Computed values

amorphous SiO2 with 4.1 OH per nm², band of the rock of CH3 bonded to C (mixed with the C-C stretch of CH2 bonded to C and Si; skeletal bend at Si bonded to C and three O; the lower in wavenumber of 2 such; one mode per cell) at the reacting site after the step O-H* + Si(nPr)(OMe)3 → O-Si(nPr)(OMe)2* + MeOH, 1.5 nm² cell by rev-vdW-DF2 (remark: such values missed their lab check in r2SCAN+rVV10; one small patch, and a learned potential made the glass; the product may have lower forms) => harmonic vibrational wavenumber ν̃ 886 1/cm
gaseous 2,4-dimethyl-1,3-pentadiene (Hdmpd), C atom (bonded to H and 2 C), isolated molecule by r2SCAN+rVV10 => bond length d(C-H) 1.09 Å, shortest C–C bond length 1.34 Å, largest bonded C–C distance 1.46 Å
platinum (space group Fm$\bar{3}$m), bound vacancy–oxygen pair, O coordinated by 3 Pt, vacancy formation energy included, O referenced to gas-phase O$_2$ by r2SCAN+rVV10 on rescaled r2SCAN geometries (remark: not checked against measurements; run without spin, though r2SCAN would give the crystal moments) => solution energy without ZPE correction 1.11 eV, ΔE$_{sol}$ (with r2SCAN ZPE correction) 1.14 eV
wurtzite AlN with Si on 18.8% of the cation sites and compensating vacancies on 6.25% of the cation sites, stress-free, one quasi-random Al36Si9N48 cell, single domain by PBEsol (remark: the same calculation in r2SCAN+rVV10 missed its lab check) => piezoelectric strain coefficient d$_{33}$ 6.6 pm/V, piezoelectric strain coefficient d$_{31}$ -2.7 pm/V, piezoelectric strain coefficient d$_{15}$ -3.1 pm/V, thin-film piezoelectric coefficient d33,f along c, substrate-clamped 4.99 pm/V